Simulation summary

compound  space group  system  theory  remark  result
tetragonal tantalum trialuminide  No. 139  D0₂₂ structure, uniaxial strain normal to (100), lateral dimensions fixed  r2SCAN  -  interatomic distance for the most elongated Al–Al neighbor pair under 0% tensile strain 2.710 Å; interatomic distance for the most elongated Al–Al neighbor pair under 1.2% tensile strain 2.727 Å; interatomic distance for the most elongated Al–Al neighbor pair under 3% tensile strain 2.751 Å; interatomic distance for the most elongated Al–Al neighbor pair under 6% tensile strain 2.793 Å; interatomic distance for the most elongated Al–Al neighbor pair under 9% tensile strain 2.835 Å; interatomic distance for the most elongated Al–Al neighbor pair under 12% tensile strain 2.878 Å
cubic platinum dialuminide  No. 225  fluorite structure, (001)[110] shear, other stress components relaxed  r2SCAN  past the first instability in r2SCAN  bond length d of the most stretched Al–Al pair at a shear strain of 10.5% 3.101 Å; bond length d of the most stretched Al–Al pair at a shear strain of 14% 3.164 Å; bond length d of the most stretched Al–Al pair at a shear strain of 17.5% 3.234 Å; bond length d of the most stretched Al–Al pair at a shear strain of 21% 3.304 Å; bond length d of the most stretched Al–Al pair at a shear strain of 24.5% 3.372 Å; bond length d of the most stretched Al–Al pair at a shear strain of 28% 3.440 Å